Task: estimate the LDA result for NbAg2Cu (P4/mmm) (on the lattice of NbRu2Cu) (remark: doubtful: a missing or small moment may come from starting with too little spin, or none).
Answer: electronic DOS in a window of about ±0.2 eV centered on the Fermi energy 1.766 states/eV per atom and average Fermi velocity 1.995 10⁵ m/s

Task: estimate the PBEsol result for hexagonal TiAuAl (P$\bar{6}$2m) (keeping the TiIrAl lattice).
Answer: electronic DOS in a window of about ±0.2 eV centered on the Fermi energy 0.907 states/eV per atom

Task: estimate the PBEsol result for 2H-VTe$_2$.
Answer: electronic DOS in a window of about ±0.2 eV centered on the Fermi energy 0.414 states/eV per atom, spin polarization near E$_F$ -36.22 % and largest single-site spin moment (m$_{max}$) 0.857 μB

Task: estimate the r²SCAN+SOC result for tetragonal Au$_4$Al$_3$ (I4/mmm).
Answer: electronic DOS in a window of about ±0.2 eV centered on the Fermi energy 0.141 states/eV per atom

Q: What does LDA give for D019 Fe$_3$Ga (+1.6% uniaxial deformation along [0001])?
A: The electronic DOS in a window of about ±0.2 eV centered on the Fermi energy is 1.079 states/eV per atom, the spin polarization near E$_F$ is 15.83 %, the largest single-site spin moment (m$_{max}$) is 1.771 μB, the strain energy per atom is 2.592 meV/atom and the uniaxial stress (tension positive) is 5.008 GPa.
In experiments on unstrained Fe3Ga (Fm-3m), the ordered moment is 2.18 μB (for Fe, 298 K, site D).

Q: What does rVV10 give for trigonal Rh$_3$NiGa$_2$ (P$\bar{3}$m1) ([0001], [11$\bar{2}$0] shear strain component = +2.25%)?
A: The electronic DOS in a window of about ±0.2 eV centered on the Fermi energy is 0.833 states/eV per atom, the spin polarization near E$_F$ is -40.58 % and the largest single-site spin moment (m$_{max}$) is 0.663 μB.

Q: What does HSE06 give for cubic Ir$_2$CuGa (Fm$\bar{3}$m)?
A: The electronic DOS in a window of about ±0.2 eV centered on the Fermi energy is 0.482 states/eV per atom, the average Fermi velocity is 7.360 10⁵ m/s, the Voigt–Reuss–Hill shear modulus is 107.3 GPa, the isotropic Young's modulus in the Voigt–Reuss–Hill (VRH) scheme is 281.8 GPa, the elastic stiffness c11 is 350.9 GPa and the elastic stiffness c12 is 202.1 GPa.

Task: estimate the WC result for tetragonal InBi (P4/nmm) ((001)-plane biaxial strain: +0.8%) (remark: doubtful).
Answer: electronic DOS in a window of about ±0.2 eV centered on the Fermi energy 0.292 states/eV per atom

Q: What does PBEsol give for tetragonal Hf$_4$Pd (I4/mmm) (keeping the Ti$_4$Pd lattice)?
A: The electronic DOS in a window of about ±0.2 eV centered on the Fermi energy is 0.790 states/eV per atom.

Task: estimate the LDA result for BaSrCuAg (F-43m).
Answer: electronic DOS in a window of about ±0.2 eV centered on the Fermi energy 0.732 states/eV per atom and average Fermi velocity 4.868 10⁵ m/s

Q: What does TM give for tetragonal HfMoCu (P4/nmm) (remark: doubtful: the cell isn't fully relaxed)?
A: The electronic DOS in a window of about ±0.2 eV centered on the Fermi energy is 0.445 states/eV per atom.

Q: What does r²SCAN give for trigonal CoNiW$_2$P$_4$ (P$\bar{3}$m1)?
A: The electronic DOS in a window of about ±0.2 eV centered on the Fermi energy is 0.308 states/eV per atom.